DFT results

Formula & Space group & Theory & Result \\
\hline
SrNiRu$_2$O$_8$ (strontium nickel ruthenium oxide) & C2/m, No. 12 & r2SCAN+U & electron m* (∥ b) 2.2 mₑ; effective electron mass in the a direction 3.7 mₑ \\
UCuSb2 & P21/m & r2SCAN meta-GGA & mass per unit volume 9.68 g/cm^3 \\